Calculated properties

crystal	space group	system	theory	remark	result	experimental value
HfZr2Nb3N6	Pm	neutral Hf-on-Nb antisite (site 1 of 3), 24-atom cell	DFT-PBE	-	mean density of states in a window of roughly ±0.4 eV centred on EF 0.317 states/eV per atom	-
hcp Au	P63/mmc	(0001) surface, 12.0 Å film	DFT-PBE	-	mean density of states in a window of roughly ±0.2 eV centred on EF 0.321 states/eV per atom	-
Ga2BSbAs2	P3m1	(11-20) surface, 5.8 Å film	DFT-PBEsol	doubtful	work function 4.95 eV	-
TaNbN2	Imm2, orthorhombic	-	PET-MAD-S 1.6 (machine-learned potential)	-	mean atomic volume 10.8 Å3/atom	-
MgCdZnO3	Cm, monoclinic	-	DFT-PBE	doubtful: it includes the strain energy of another functional's geometry	heat of formation -1.67 eV per atom	-
Sc2CSe	R3m, rhombohedral	(11-20) surface plane, t_film = 5.7 Å	PBE0	-	theoretical band gap 2.09 eV	-
NiSi	Pmmn, orthorhombic	-	RPBE	-	mean density of states in a window of roughly ±0.4 eV centred on EF 0.279 states/eV per atom	-
CoRh2Al3	P-3m1, trigonal	-	DFT-PBE	-	mean atomic volume 12.9 Å3/atom	-
YSc2AlN4	Cm	(010) surface, 6.3 Å film	DFT-HSE06	-	IP 4.22 eV	-
Zn4Si3GeN8	P1, triclinic	-	DFT-r2SCAN	-	length of lattice vector a 5.066 Å; b lattice parameter 5.289 Å; c-axis length 6.302 Å	-
Si3C	Imm2, orthorhombic	(110) surface plane, t_film = 6.5 Å	DFT-r2SCAN	-	mean density of states in a window of roughly ±0.2 eV centred on EF 0.244 states/eV per atom	-
Mn8Ru4Si3Ge	P-43m, cubic	-	rev-vdW-DF2	doubtful	magnetization M 0.50 μB per atom	-
InGaSSe	R3m, rhombohedral	-	rev-vdW-DF2	doubtful: it includes the strain energy of another functional's geometry	heat of formation -0.56 eV per atom	-
Hf2Ti2CN3	R-3m, rhombohedral	-	DFT-PBE	-	length of lattice vector a 3.141 Å; c-axis length 30.56 Å; calculated density 9.665 g/cm³; average nearest-neighbor distance 2.200 Å; minimum nearest-neighbour distance 2.160 Å	-
HgS	P6_3mc, hexagonal	(10-10) surface plane, t_film = 7.2 Å	DFT-PBEsol	-	surface energy σ 0.31 J m-2	-
pyrochlore In2Ge2O7	-	substitutional Pb on the In site (PbIn), 1/8 substitution	AM05	doubtful: it includes the strain energy of another functional's geometry	substitution energy E_sub 1.87 eV	-
beta-MoB	-	(001) surface plane, t_film = 6.1 Å	DFT-PBEsol	-	average nearest-neighbor distance 2.023 Å; film thickness measured between the outermost atomic centers 4.532 Å; minimum nearest-neighbour distance 1.796 Å	-
CsTlClBr	P4mm, tetragonal	(110) surface plane, t_film = 6.9 Å	PET-OMAD-S (machine-learned potential)	-	surface energy σ 0.07 J m-2	-
Na4SnS4	P-42_1c, tetragonal	(001) surface plane, t_film = 7.0 Å	SevenNet-l3i5+D3(BJ) (machine-learned potential)	-	surface energy σ 0.52 J m-2	-
CoNiB2	Amm2, orthorhombic	substitutional C on the B site (CB) (next to 2 B), 25% C substitution	DFT-PBEsol	-	length of lattice vector a 2.884 Å; b lattice parameter 2.997 Å; c-axis length 7.079 Å; doped-site bond distance d_avg, averaged over the 2 nearest neighbours 1.648 Å; lattice volume change on a per-atom basis -0.764 %	-
PtNi3	C2/m, monoclinic	(100) surface plane, t_film = 8.5 Å	DFT-PBE	-	surface energy σ 1.77 J m-2	-
AlN	F-43m	-	DFT-PBEsol	-	theoretical band gap 3.17 eV	band gap = 5.34 eV (zinc blende, indirect)
γ-Ni	-	-	DFT-PBEsol	-	mean density of states in a window of roughly ±0.4 eV centred on EF 1.483 states/eV per atom; spin polarization ratio near the Fermi energy -63.50 %; largest single-site spin moment (m_max) 0.643 μB	ordered moment = 0.6 μB (fcc, for Ni, 0 K, neutron diffraction)
TaWN2	Pmm2, orthorhombic	neutral W antisite on the Ta site (WTa), simulation box of 32 atoms	DFT-r2SCAN	-	mean density of states in a window of roughly ±0.4 eV centred on EF 0.390 states/eV per atom	-
AlB3N4	Pm, monoclinic	substitutional Ge on the Al site (GeAl), 1/4 substitution	HSE06@PBE	-	theoretical largest spacing between adjacent energy levels near the Fermi level 1.359 eV; theoretical gap between the highest occupied and lowest unoccupied levels 1.078 eV; net spin magnetisation per cell 1 μB; largest single-site spin moment (m_max) 0.155 μB	-
In2Al2P2SbAs	Pm	-	DFT-PBE	-	alloy formation enthalpy from the R3m parent compounds InAlPAs and InAlPSb 7.769 meV atom⁻¹	-
Nb2ZrTiO8	Pm, monoclinic	-	DFT-PBEsol	-	heat of formation -2.91 eV per atom	-
Al2PAs	Pmn21	-	DFT (LDA)	-	heat of formation -0.56 eV per atom	-
InAlO3	R32, rhombohedral	-	DFT (LDA)	-	mean atomic volume 10.4 Å3/atom	-
GaAlAsBi	R3m	-	DFT-r2SCAN	-	mean atomic volume 27.4 Å3/atom	-
Co4PdPtNi8	P2/m	-	MACE-MPA-0 (machine-learned potential)	-	K0 205 GPa	-
BaSrTi2O6	I4mm, tetragonal	neutral O vacancy defect (VO) (site 1 of 2), simulation box of 30 atoms	DFT-PBEsol	doubtful: the moment doesn't fit the electron count, so bands are partly filled on this k-mesh	net spin magnetisation per cell 0.993 μB; largest single-site spin moment (m_max) 0.172 μB	-